First-principles data

[r²SCAN+rVV10] slab model of the orthorhombic Pca21 Hf₀.₅Zr₀.₅O₂ (111) surface (free-standing, 5 cation layers), c-axis polarization, alternating hafnium and zirconium planes, uptake of 2 OH⁻ per 45 Å² on the positive face and as many H⁺ on the negative face (remark: not checked against measurements; it may have no barrier to the lower form; only metastable): bond length averaged over cation layer 1 counting inward from the face toward which the polarization points = 2.121 angstrom, bond length averaged over cation layer 2 counting inward from the face toward which the polarization points = 2.150 angstrom, bond length averaged over cation layer 3 counting inward from the face toward which the polarization points = 2.150 angstrom, bond length averaged over cation layer 4 counting inward from the face toward which the polarization points = 2.141 angstrom, bond length averaged over cation layer 5 counting inward from the face toward which the polarization points = 2.120 angstrom
[r²SCAN+rVV10] amorphous SiO₂ with a surface OH density of 4.1 nm⁻², band of the bend of OH bonded to Si (mixed with the Si-O stretch of OH bonded to Si; motion of the slab's own bonds; the 3rd highest in wavenumber of 3 such; one mode per cell) at the reacting site after the step O-H* + SiH3(NiPr2) → O-SiH3* + HNiPr2, in-plane cell area of 1.5 nm² (remark: such values missed their lab check in r2SCAN+rVV10; one small patch, and a learned potential made the glass; the product may have lower forms; less sure, as it couples to atoms that were held): harmonic normal-mode frequency = 877 cm^-1
[transition-state theory on CCSD(T)//PBE0-D3(BJ)] gas-phase reaction GeEt4 + H2O → GeEt3(OH) + C2H6 (remark: not checked against measurements; the barrier from the reactants' complex may be much higher): log10 of the pseudo-first-order rate constant in s⁻¹ at 100 Pa of co-reactant and 200 °C = -21.9, log10 of the pseudo-first-order rate constant in s⁻¹ at 100 Pa of co-reactant and 300 °C = -17.5, log10 of the pseudo-first-order rate constant in s⁻¹ at 100 Pa of co-reactant and 400 °C = -14.4
[scalar-relativistic Hartree-Fock] isolated neutral B–Zr diatomic system, lowest state identified, atoms colliding head-on, vs. initial relative kinetic energy (remark: not checked against measurements): classical turning point at 1 eV = 1.662 angstrom, classical turning point at 3 eV = 1.522 angstrom, classical turning point at 10 eV = 1.280 angstrom, classical turning point at 30 eV = 1.048 angstrom, classical turning point at 100 eV = 0.803 angstrom, classical turning point at 300 eV = 0.579 angstrom